Calculations on orthorhombic Sb3O7F (No. 65) with r2SCAN yield a mean Bader charge (Sb) of 3.23 e, a mean Bader charge (O) of -1.27 e and a mean Bader charge (F) of -0.78 e.
Calculations on tetragonal Bi2Pt2ZrMg (No. 122) with r2SCAN yield a mean Bader charge (Mg) of 1.62 e, a mean Bader charge (Zr) of 1.73 e, a mean Bader charge (Pt) of -1.66 e and a mean Bader charge (Bi) of -0.02 e.
With r²SCAN+U+rVV10, we obtain for triclinic NH4CoBr3 (No. 2) a mean Bader charge (N) of -1.14 e, a mean Bader charge (H) of 0.49 e, a mean Bader charge (Co) of 1.13 e and a mean Bader charge (Br) of -0.65 e.
Calculations on tetragonal Pt2Rh5W (No. 139) with r2SCAN yield a mean Bader charge (W) of 1.21 e, a mean Bader charge (Rh) of -0.14 e and a mean Bader charge (Pt) of -0.25 e.